{"compound": "cubic AsErPd", "space_group": "F-43m, no. 216", "method": "DFT-r2SCAN", "net magnetic moment [μB per atom]": 0.98}
{"compound": "SnZr2Te3Se3", "space_group": "P3m1", "method": "HSE06+D3(BJ)", "density of states within about 0.2 eV of the Fermi level [states/eV per atom]": 0.114}
{"compound": "tetragonal AlNi12P3", "space_group": "P4/mmm, no. 123", "system": "biaxial ε_∥ = -1.6%, (100) plane", "method": "DFT-r2SCAN", "density of states within about 0.4 eV of the Fermi level [states/eV per atom]": 0.714, "energy relative to the unstrained cell [meV/atom]": 5.445, "mean in-plane stress, positive in tension [GPa]": -5.337}
{"compound": "trigonal BaK2MnO8V2", "space_group": "P-3m1, no. 164", "system": "biaxial ε_∥ = +2%, (11-20) plane", "method": "DFT-r2SCAN", "largest spin moment on one atom [μB]": 4.475, "energy relative to the unstrained cell [meV/atom]": 4.634, "mean in-plane stress, positive in tension [GPa]": 2.583}
{"compound": "triclinic HInO3Se", "space_group": "P-1, no. 2", "method": "MGGAC", "onset of strong absorption (10 per μm) [eV]": 4.419, "reflectance at 589 nm [%]": 11.08, "refractive index at 589 nm": 1.998, "extinction coefficient at 589 nm": 0.000, "refractive index at 193 nm": 2.300, "extinction coefficient at 193 nm": 0.902}
{"compound": "tetragonal CoIrNb6", "space_group": "I4/mmm, no. 139", "system": "with the lattice vectors of V6IrCo", "method": "DFT-r2SCAN", "density of states within about 0.2 eV of the Fermi level [states/eV per atom]": 0.734}
{"compound": "MgTa2B6", "space_group": "P6/mmm", "method": "PET-OMat-S (machine-learned potential)", "remark": "without LO-TO splitting", "highest zone-center phonon frequency [cm⁻¹]": 862}
{"compound": "ZrAl2N", "space_group": "Cmmm", "system": "on the lattice of ZrTi2N", "method": "DFT-PBEsol", "bulk modulus [GPa]": 109}